First-principles data

We ran SOGGA on AgPSe in Pnma and found that its energy of formation is 0.00 eV per atom.
We ran r²SCAN on LaYNb2O8 in I-4 and found that its energy of formation is -3.43 eV per atom.
We ran RPA@r2SCAN on SiGeS2Se2 in P-3m1 (remark: doubtful: it includes the strain energy of another functional's geometry) and found that its energy of formation is -0.37 eV per atom.
We ran HSE06 on Ir5Al4Ge in P4/mmm (+2% axial strain in the [110] direction) and found that its volume is 13.7 Å³ per atom.
When TiZrPtS6 in P3m1 is calculated with rVV10, the bulk modulus is 44 GPa.
When BaCuAlSi2 in I-4m2 (-0.8% axial strain in the [001] direction) is calculated with SevenNet-l3i5 (machine-learned potential) (remark: without LO-TO splitting), the top optical phonon is 305 cm⁻¹.
We ran vdW-DF-cx on Ag3Sb in Pmmn (remark: without LO-TO splitting) and found that its top optical phonon is 157 cm⁻¹.
When KPbIrH6 in P3m1 is calculated with PET-OMat-S (machine-learned potential) (remark: doubtful: it relaxed to a cell whose proportions differ from the given one's by over 8%), the bulk modulus is 13 GPa.